DFT results

formula & symmetry & method & result \\
\hline
ScSe$_{5}$ & Cmcm & r²SCAN+rVV10 & Im ε$_{inter}$ at ħω = 0.5 eV 11; Im ε$_{inter}$ at ħω = 0.75 eV 16; Im ε$_{inter}$ at ħω = 1 eV 7.9; Im ε$_{inter}$ at ħω = 1.25 eV 5.9; Im ε$_{inter}$ at ħω = 1.5 eV 10; Im ε$_{inter}$ at ħω = 2 eV 13 \\
Mg$_{5}$Pt$_{4}$Zn$_{4}$ & I4/m & DFT (r2SCAN) & optical absorption per unit volume of a small spherical particle in water between 400 and 700 nm 19 μm²/μm³; optical absorption per unit volume of a small spherical particle in water between 700 and 1350 nm 3.3 μm²/μm³ \\
Ba$_{5}$OP$_{2}$S & Cmc2$_{1}$ & r²SCAN+rVV10 & electron effective mass along a 0.26 m₀; conduction-band effective mass along c 0.31 m₀; electron effective mass along b 2.4 m₀ \\
CoCrRu$_{2}$ & P4/mmm & DFT (r2SCAN) & per-atom electron population of the occupied Cr(3d) states 5.0; E$_{F}$-referenced center of mass of the occupied Cr 3d partial DOS -2.35 eV; per-atom electron population of the occupied Co(3d) states 7.7; E$_{F}$-referenced center of mass of the occupied Co 3d partial DOS -2.61 eV; per-atom electron population of the occupied Ru(4d) states 7.3; E$_{F}$-referenced center of mass of the occupied Ru 4d partial DOS -3.09 eV \\
Nb$_{5}$Ta$_{2}$Ti$_{2}$ & P$\bar{1}$ & DFT (r2SCAN) & C24 2.5 GPa; C25 -8.0 GPa; C26 -3.8 GPa; C34 -3.2 GPa; C35 6.4 GPa; C36 6.3 GPa \\
C$_{5}$H$_{10}$N$_{7}$NaO$_{2}$ & P$\bar{1}$ & r²SCAN+rVV10 & distance to the convex hull 188 meV atom⁻¹; atomisation energy per atom 4.40 eV per atom; ρ$_{calc}$ 1.63 g/cm3 \\
CdIn2Br2Cl2 & C2/m & r²SCAN+rVV10 & volume 30.4 Å3/atom \\
GaNpO4(OH)2 & P-1 & DFT (r2SCAN) & average partial charge on gallium by Bader partitioning 2.07 e; average partial charge on neptunium by Bader partitioning 3.00 e; average partial charge on oxygen by Bader partitioning -1.05 e; average partial charge on hydrogen by Bader partitioning 0.61 e \\
La$_{6}$RhSb$_{2}$ & P$\bar{6}$2m & r²SCAN+rVV10 & minimum La–Rh interatomic distance 2.96 Å; minimum La–Sb interatomic distance 3.37 Å \\
AlMn$_{2}$ & Cmcm & DFT (r2SCAN) & R(450 nm) 50 %; R(550 nm) 53 %; R(633 nm) 52 %; R(650 nm) 52 % \\
LiAgBr2 & P-4m2 & r²SCAN + spin-orbit coupling & spin-splitting energy ΔE (VB) 7 meV; spin-splitting parameter α of the valence band 0.16 eV Å; spin splitting Δ$_{CB}$ 0.00 meV \\
Ni4IrPd & P4/mmm & DFT (r2SCAN) & volume magnetization μ$_{0M}$ 0.64 T; spin polarization of the density of states at the Fermi level -59 % \\
V2Ir3Zn & P4/mmm & DFT (r2SCAN) & magnitude of the spin contribution to the vanadium magnetic moment in the presence of SOC 0.81 μB \\
Mg2Ag5Sn2 & Amm2 & DFT (r2SCAN) & Im ε$_{inter}$ at ħω = 3 eV 10; Im ε$_{inter}$ at ħω = 5 eV 2.9 \\
Sb$_{3}$SiZr$_{2}$ & P$\bar{4}$m2 & DFT (r2SCAN) & Fermi-level DOS including spin-orbit effects 0.27 per eV per atom \\
La3PdAu3 & Imm2 & DFT (r2SCAN) & average partial charge on lanthanum by Bader partitioning 1.55 e; average partial charge on palladium by Bader partitioning -0.92 e; average partial charge on gold by Bader partitioning -1.25 e \\
Ca$_{2}$Se$_{4}$Sn & Cmmm & DFT (r2SCAN) & r²SCAN bandgap excluding SOC 0.74 eV \\
C$_{16}$H$_{18}$O$_{4}$ & P$\bar{1}$ & r²SCAN+rVV10 & distance to the convex hull 186 meV atom⁻¹; atomisation energy per atom 4.89 eV per atom; ρ$_{calc}$ 1.54 g/cm3 \\
Ag$_{3}$O$_{12}$P$_{3}$Tl$_{2}$ & C2/c & DFT (r2SCAN) & C11 130 GPa; C12 61.9 GPa; C13 80.9 GPa; C22 109 GPa; C23 61.2 GPa; C33 141 GPa \\
B$_{4}$CrDy & Pbam & DFT (r2SCAN) & per-atom electron population of the occupied Dy(5d) states 2.1; E$_{F}$-referenced center of mass of the occupied Dy 5d partial DOS -4.03 eV; per-atom electron population of the occupied Cr(3d) states 4.9; E$_{F}$-referenced center of mass of the occupied Cr 3d partial DOS -2.60 eV; per-atom electron population of the occupied B(2p) states 2.5; E$_{F}$-referenced center of mass of the occupied B 2p partial DOS -4.38 eV \\
double perovskite BiCl$_{6}$Cs$_{2}$Cu & - & r²SCAN shifted to the HSE06 gap + spin-orbit coupling & refractive index extrapolated to infinite wavelength 2.23; optical permittivity ε$_{opt}$ 4.96; n(589 nm) 2.62; direct absorption onset at α = 1 μm⁻¹ 2.38 eV; theoretical E$_{onset}$ − E$_{g}$ 0.65 eV; direct absorption onset at α = 10 μm⁻¹ 2.55 eV \\
LaMg9Ag3 & C2/m & DFT (r2SCAN) & R(450 nm) 65 %; R(550 nm) 72 %; R(633 nm) 73 %; R(650 nm) 72 % \\
MnGeSe3 & R-3 & r²SCAN+rVV10 & C11 100 GPa; C12 40.9 GPa; C13 16.6 GPa; C33 35.9 GPa; C44 5.4 GPa; C14 1.2 GPa \\
O$_{7}$Ra$_{3}$Ti$_{2}$ & I4/mmm & DFT (r2SCAN) & average partial charge on radium by Bader partitioning 1.59 e; average partial charge on titanium by Bader partitioning 2.30 e; average partial charge on oxygen by Bader partitioning -1.34 e \\